Calculations on Pb2ZnS2Se (I-4m2) (on the lattice of Cd2ZnS2Se) with PBEsol yield a mean nearest-neighbour (NN) spacing of 2.431 Å and an average nearest-neighbor distance at the 4-coordinate Pb site of 2.667 Å.
Calculations on ordered Ba0.5Sr0.5HfS3 (P-6m2) (keeping the BaSrTi2S6 lattice) with PBE yield a mean nearest-neighbour (NN) spacing of 2.676 Å and an average nearest-neighbor distance at the 6-coordinate Hf site of 2.506 Å.
With PBEsol, we obtain for TiMoGeSi3 (C2) (-2.25% biaxial strain in (001), no Poisson relaxation) a mean nearest-neighbour (NN) spacing of 2.508 Å, a d_min(Ge–first shell) of 2.500 Å and a maximum first-shell Ge–neighbour separation r_max of 2.719 Å.
Calculations on ordered PbGe0.5Si0.5O4 (I-4) (keeping the Sn2GeSiO8 lattice) with r2SCAN yield a mean nearest-neighbour (NN) spacing of 1.766 Å.
Calculations on 3C-SiC (F-43m) (under uniaxial strain of +2.4% in the [001] direction, other dimensions fixed) with PBEsol yield a mean nearest-neighbour (NN) spacing of 1.903 Å, a d_min(Si–first shell) of 1.903 Å and a maximum first-shell Si–neighbour separation r_max of 1.903 Å.
With PBE, we obtain for V3Ir (Pm-3n) (on the lattice of Ti3Ir) a mean nearest-neighbour (NN) spacing of 2.582 Å and an average nearest-neighbor distance at the 14-coordinate V site of 2.915 Å.
Calculations on Ta3W2C5 (I4/mmm) (+1.6% biaxial strain in the (001) plane, other dimensions held) with PBE yield a mean nearest-neighbour (NN) spacing of 2.212 Å, a d_min(W–first shell) of 2.221 Å and a maximum first-shell W–neighbour separation r_max of 2.253 Å.
Calculations on TaW2Mo (P2/m) (+2.25% biaxial strain in (001), no Poisson relaxation) with PBEsol yield a mean nearest-neighbour (NN) spacing of 2.743 Å, a d_min(Mo–first shell) of 2.745 Å and a maximum first-shell Mo–neighbour separation r_max of 2.819 Å.
Calculations on ZnSiO3 (C2/m) (+3% uniaxial strain along [010], other dimensions held) with PBE yield a mean nearest-neighbour (NN) spacing of 1.781 Å, a d_min(Zn–first shell) of 1.937 Å and a maximum first-shell Zn–neighbour separation r_max of 2.047 Å.
With PBEsol, we obtain for Ga3AlO6 (Cm) (+3% biaxial strain in the (001) plane, other dimensions held) a mean nearest-neighbour (NN) spacing of 1.885 Å, a d_min(O–first shell) of 1.854 Å and a maximum first-shell O–neighbour separation r_max of 2.121 Å.
With LDA, we obtain for ReBiO4 (Cmcm) (under uniaxial strain of -3% in the [001] direction, other dimensions fixed) a mean nearest-neighbour (NN) spacing of 1.979 Å, a d_min(Re–first shell) of 1.851 Å and a maximum first-shell Re–neighbour separation r_max of 1.996 Å.
Calculations on Ti5CN4 (Immm) (under uniaxial strain of -2.4% in the [001] direction, other dimensions fixed) with PBE yield a mean nearest-neighbour (NN) spacing of 2.102 Å, a d_min(N–first shell) of 2.099 Å and a maximum first-shell N–neighbour separation r_max of 2.131 Å.
With r2SCAN, we obtain for SnS (Fm-3m) (on the lattice of GeS) a mean nearest-neighbour (NN) spacing of 2.694 Å and an average nearest-neighbor distance at the 6-coordinate Sn site of 2.694 Å.
With PBEsol, we obtain for ScInTiSiO7 (P1) (keeping the ScInGeSiO7 lattice) a mean nearest-neighbour (NN) spacing of 1.773 Å and an average nearest-neighbor distance at the 4-coordinate Ti site of 1.812 Å.
With PBEsol, we obtain for Nb3WNi4Si4 (Pm) (on the lattice of Nb3WPd4Si4) a mean nearest-neighbour (NN) spacing of 2.478 Å and an average nearest-neighbor distance at the 4-coordinate Ni site of 2.392 Å.
With PBEsol, we obtain for NiAl7 (I4/mmm) (+3.6% biaxial strain in the (001) plane, other dimensions held) a mean nearest-neighbour (NN) spacing of 2.747 Å, a d_min(Ni–first shell) of 2.705 Å and a maximum first-shell Ni–neighbour separation r_max of 2.872 Å.
Calculations on HfTa4C5 (C2/m) (under uniaxial strain of -2.4% in the [010] direction, other dimensions fixed) with PBEsol yield a mean nearest-neighbour (NN) spacing of 2.202 Å, a d_min(Hf–first shell) of 2.238 Å and a maximum first-shell Hf–neighbour separation r_max of 2.257 Å.
With PBEsol, we obtain for Co2NBr (P-4m2) (on the lattice of Co2NCl) a mean nearest-neighbour (NN) spacing of 1.907 Å and an average nearest-neighbor distance at the 4-coordinate Br site of 2.369 Å.
With PBE, we obtain for ordered GaP0.5As0.25Sb0.25 (P-42m) (keeping the In4P2AsSb lattice) a mean nearest-neighbour (NN) spacing of 2.653 Å and an average nearest-neighbor distance at the 4-coordinate Ga site of 2.681 Å.
With r2SCAN, we obtain for Bi2RuFeO6 (R3) (under uniaxial strain of +1.6% in the [0001] direction, other dimensions fixed) a mean nearest-neighbour (NN) spacing of 2.079 Å, a d_min(Fe–first shell) of 1.976 Å and a maximum first-shell Fe–neighbour separation r_max of 2.142 Å.
With PBE, we obtain for NaSr3BiO6 (R-3c) (under uniaxial strain of +2.4% in the [1-100] direction, other dimensions fixed) a mean nearest-neighbour (NN) spacing of 2.278 Å, a d_min(Na–first shell) of 2.471 Å and a maximum first-shell Na–neighbour separation r_max of 2.512 Å.
With PBEsol, we obtain for LaLuO3 (P3m1) (under uniaxial strain of +2% in the [0001] direction, other dimensions fixed) a mean nearest-neighbour (NN) spacing of 2.280 Å, a d_min(Lu–first shell) of 2.160 Å and a maximum first-shell Lu–neighbour separation r_max of 2.195 Å.
With PBEsol, we obtain for Hg2ZnN2 (I4/mmm) (keeping the Cd2ZnN2 lattice) a mean nearest-neighbour (NN) spacing of 2.062 Å and an average nearest-neighbor distance at the 5-coordinate Hg site of 2.422 Å.
With PBEsol, we obtain for ordered Zr0.5Hf0.5O2 (I-4m2) (+3% biaxial strain in (001), no Poisson relaxation) a mean nearest-neighbour (NN) spacing of 2.114 Å, a d_min(Hf–first shell) of 2.109 Å and a maximum first-shell Hf–neighbour separation r_max of 2.118 Å.
Calculations on VPtSSe3 (P3m1) (+1.5% shear deformation between [1-100] and [0001]) with PBE+D3(BJ) yield a mean nearest-neighbour (NN) spacing of 2.469 Å, a d_min(Se–first shell) of 2.487 Å and a maximum first-shell Se–neighbour separation r_max of 2.554 Å.
Calculations on FePd2PtNi4 (P4mm) (under uniaxial strain of +2.25% in the [001] direction, other dimensions fixed) with PBE yield a mean nearest-neighbour (NN) spacing of 2.567 Å, a d_min(Pt–first shell) of 2.604 Å and a maximum first-shell Pt–neighbour separation r_max of 2.810 Å.
With PBE, we obtain for SiGeO4 (Cmmm) (on the lattice of TiGeO4) a mean nearest-neighbour (NN) spacing of 1.900 Å and an average nearest-neighbor distance at the 6-coordinate Si site of 1.900 Å.
Calculations on Ag2Ni3Sn2 (Cm) (-4.5% biaxial strain in (010), no Poisson relaxation) with PBEsol yield a mean nearest-neighbour (NN) spacing of 2.421 Å, a d_min(Ag–first shell) of 2.516 Å and a maximum first-shell Ag–neighbour separation r_max of 3.073 Å.
With PBE, we obtain for MnFe2CoNi8 (C2/m) (under uniaxial strain of +2% in the [100] direction, other dimensions fixed) a mean nearest-neighbour (NN) spacing of 2.495 Å, a d_min(Mn–first shell) of 2.501 Å and a maximum first-shell Mn–neighbour separation r_max of 2.551 Å.
With r2SCAN, we obtain for BiAs3Se2Te4 (Imm2) (keeping the BiP3Se2Te4 lattice) a mean nearest-neighbour (NN) spacing of 2.855 Å and an average nearest-neighbor distance at the 6-coordinate As site of 2.916 Å.
With LDA, we obtain for a two-dimensional crystal of NiPS3 (isotropic in-plane strain of +1.5%) (remark: doubtful) a mean nearest-neighbour (NN) spacing of 2.108 Å, a thickness d from the bottommost to the topmost atom of 2.826 Å, a d_min(Ni–first shell) of 2.340 Å and a maximum first-shell Ni–neighbour separation r_max of 2.340 Å.
With PBEsol, we obtain for Ta3WMo3 (R3m) (-2.25% biaxial strain in (0001), no Poisson relaxation) a mean nearest-neighbour (NN) spacing of 2.686 Å, a d_min(Mo–first shell) of 2.677 Å and a maximum first-shell Mo–neighbour separation r_max of 2.767 Å.